HSE06 with spin–orbit coupling predicts that p-type carriers in Sr5Ge2N6 (C2/c) has a S at carrier concentration 1e+21 cm⁻³ and T = 600 K of 121 μV/K. r2SCAN with spin–orbit coupling predicts that KMnW2O8 (C2/m) has a μ_orb of Mn (spins ∥ [1 0 −0.93]) of -0.046 μ_B and a μ_orb of Mn (spins ∥ [0.48 −0.44 1]) of -0.015 μ_B. r2SCAN predicts that LiHgGaF6 (P-31c) has a main component V_zz of the EFG tensor at Hg of -3.38 ×10²¹ V/m² and an electric field gradient asymmetry η at the mercury nucleus of 0.00. r2SCAN with HSE06 band edges gives a barium-on-lanthanum antisite (Ba_La) in Ba4La3F17 (P1) (site 1a at 0.34 0.21 0.91, in the growth that favours it most) (remark: further charges may be stable; Its formation energy is below zero at every Fermi level, so either the crystal takes up this defect in bulk, or a competing phase that would limit it isn't listed) an E_form at the VBM (q = 0) of -0.15 eV and an E_form at the VBM (q = -1) of 2.22 eV.